Ca2 Cu7 Zn3 (space group P2/m, #10) by r²SCAN => interband contribution to ε_2 at 3 eV 5.2, interband contribution to ε_2 at 5 eV 4.6
Au3 Rh3 Sc2 (space group Pmmm, #47) by r²SCAN => interband contribution to ε_2 at 3 eV 20, interband contribution to ε_2 at 5 eV 6.7
NiAs-type CrSb (space group P63/mmc) by r²SCAN => interband contribution to ε_2 at 0.5 eV 41, interband contribution to ε_2 at 0.75 eV 28, interband contribution to ε_2 at 1 eV 18, interband contribution to ε_2 at 1.25 eV 13, interband contribution to ε_2 at 1.5 eV 16, interband contribution to ε_2 at 2 eV 19
Ba1 Ga2 La2 Ni4 (space group C2/m, #12) by r²SCAN => interband contribution to ε_2 at 0.5 eV 71, interband contribution to ε_2 at 0.75 eV 46, interband contribution to ε_2 at 1 eV 32, interband contribution to ε_2 at 1.25 eV 25, interband contribution to ε_2 at 1.5 eV 20, interband contribution to ε_2 at 2 eV 18
Ca1 Mg2 Pd4 Sc1 (space group R-3m, #166) by r²SCAN => interband contribution to ε_2 at 0.5 eV 119, interband contribution to ε_2 at 0.75 eV 34, interband contribution to ε_2 at 1 eV 12, interband contribution to ε_2 at 1.25 eV 6.8, interband contribution to ε_2 at 1.5 eV 4.8, interband contribution to ε_2 at 2 eV 7.1
Pd1 Se2 (space group Cmce, #64) by r2SCAN+rVV10 => interband contribution to ε_2 at 0.5 eV 15, interband contribution to ε_2 at 0.75 eV 28, interband contribution to ε_2 at 1 eV 41, interband contribution to ε_2 at 1.25 eV 31, interband contribution to ε_2 at 1.5 eV 30, interband contribution to ε_2 at 2 eV 26
As4 Hf3 Sc1 (space group I4/mmm, #139) by r²SCAN => interband contribution to ε_2 at 0.5 eV 39, interband contribution to ε_2 at 0.75 eV 11, interband contribution to ε_2 at 1 eV 7.6, interband contribution to ε_2 at 1.25 eV 6.6, interband contribution to ε_2 at 1.5 eV 6.2, interband contribution to ε_2 at 2 eV 8.5
Ga1 In2 Sn2 Zn1 (space group Ibam, #72) by r²SCAN => interband contribution to ε_2 at 3 eV 11, interband contribution to ε_2 at 5 eV 2.0